Computed values

formula	symmetry	system	theory	remark	result
gaseous MoCl2(NH2)⁺	-	triplet, cation of: amidodichloromolybdenum	ωB97M-V//ωB97X-D3(BJ)	the singlet is spin-contaminated, so the true gap is probably about twice this	electronic energy of the singlet relative to the triplet 0.27 eV
InGaZnO4 in the amorphous state	-	Zn atom (bonded to 3 O; to 4 O without the defect; 2.11 Å from the defect) at an O vacancy (charge 0; the missing O was bonded to 2 Ga and 1 Zn; nearest metals Ga at 1.1 Å, Zn at 2.1 Å, Ga at 2.8 Å, Ga at 3.0 Å and Ga at 3.2 Å)	r²SCAN	not checked against measurements; a learned potential made the glass; with the core hole its sign may differ	initial-state Zn 1s binding-energy shift (relative to its element's mean in the defect-free film) 0.62 eV; initial-state Zn 1s binding-energy shift (relative to the same atom without the defect) 0.35 eV
F loss from adsorbed Mo(NH3)F5 to give Mo(NH3)F4* and F* on β-Mo2N(001) with Mo/N termination	-	-	RPBE//rev-vdW-DF2	this method puts whole depositions too far uphill	reaction energy (each species adsorbed separately) -2.00 eV
Zr(NEtMe)4 adsorbed on TiN(111), with a full layer of O in the places of the next N, and H on one O in three	-	coverage 0.62 per nm², reacted: ZrC12H35N4 (with H3 from the surface, on O)	rev-vdW-DF2	not checked against measurements; an idealized termination; other products may be lower	reactive adsorption energy from the gas (negative if exothermic) -3.02 eV
GaBr2⁻(g) → GaBr(g) + Br⁻(g)	-	-	ωB97M-V//ωB97X-D3(BJ)	not checked against measurements	dissociation energy at 0 K 1.36 eV
Nb	Im-3m	O migration by the interstitial mechanism, path: the lowest for long-range travel	GGA-PBEsol	an unconfirmed saddle; this method missed its lab check	migration volume (positive if pressure raises the barrier) 2.8 Å³
CHOH on Ru(0001) with preadsorbed ethylbenzene (1.3 molecules/nm²)	-	1.59 nm² cell, PhEt: ethylbenzene	RPBE//rev-vdW-DF2	the same calculation in rev-vdW-DF2 missed its lab check on clean surfaces; an adsorbed state may be short-lived	formation energy (against CH4(g), H2O(g) and H2(g)) 2.35 eV
TiRhSi	Pnma	r2SCAN structure, axes b < a < c	LAK + Boltzmann transport with a constant mean free path	the same calculation in r2SCAN missed its lab check	apparent carrier density from the size of the mean Hall coefficient at 295 K 8.42 ×10²² cm⁻³; Hall mobility at 295 K per nm of mean free path 0.479 cm²/(V s)